Calculated properties

Tb2Mn3Cu9P7 (P-6)
functional: DFT (r2SCAN)
R at λ = 450 nm: 46 %
R at λ = 550 nm: 50 %
R at λ = 633 nm: 50 %
R at λ = 650 nm: 50 %

La₂Mg₂In₃ (Cmcm, no. 63)
functional: DFT (r2SCAN)
CIELAB lightness L*: 81
CIELAB a*: -2
CIE 1976 b* coordinate: 5
CIE 1976 a,b chroma: 5

MgAg2Ga (P63/mmc)
functional: DFT (r2SCAN)
enthalpy of formation: -0.1 eV atom⁻¹

LiIn(IO₃)₄ (P1̄, no. 2)
functional: r2SCAN+rVV10
shear modulus μ: 22.1 GPa
elastic modulus: 56.0 GPa
transverse contraction ratio: 0.27
ρ: 5.14 g cm⁻³
incompressibility K: 38.9 GPa
universal anisotropy index A^U: 2.0

LiAgNp₂O₂Te₂ (P4̄m2, no. 115)
functional: DFT (r2SCAN)
average electron effective mass: 2.90 mₑ

Ta₇V₆ (R3̄m, no. 166)
functional: DFT (r2SCAN)
EFG tensor eigenvalue Vzz for V: 2.53 ×10²¹ V/m²
electric field gradient asymmetry η at the vanadium nucleus: 0.23
magnitude of CQ(V): 3.18 MHz
highest nuclear quadrupole resonance frequency of vanadium: 0.678 MHz

EuPS₃ (P2₁/c, no. 14)
functional: DFT (r2SCAN)
electron occupation of the 5d subshell per europium atom: 1.2
electron occupation of the 4f subshell per europium atom: 7.0
band center ε_4f − E_VBM of occupied Eu states: -0.08 eV
electron occupation of the 3p subshell per phosphorus atom: 2.9
electron occupation of the 3p subshell per sulfur atom: 4.5
band center ε_3p − E_VBM of occupied S states: -4.40 eV

CrTa₄Se₄ (Pbam, no. 55)
functional: r2SCAN+rVV10
enthalpy of formation: -0.7 eV atom⁻¹